Calculated properties

Crystal & Functional & Remark & net magnetization [μ_B/atom] \\
\hline
filled skutterudite CaFe4Sb12 & rev-vdW-DF2 & - & 0.11 \\
perovskite NaOsO3 & optB88-vdW & in its own antiferromagnetic order & 0.00 \\